DFT results

compound; system; functional; remark; quadrupole coupling C_Q of ¹¹⁵In [MHz]
amorphous indium gallium oxide with an atomic In:Ga ratio of 3:1; In atom (bonded to 6 O at 2.08 to 2.34 Å) (the lower in coupling of 2 such), melt-quench model no. 4, without defects; HSE06 on r2SCAN geometries; "such values missed their lab check, which had only other elements; a learned potential made the glass"; -178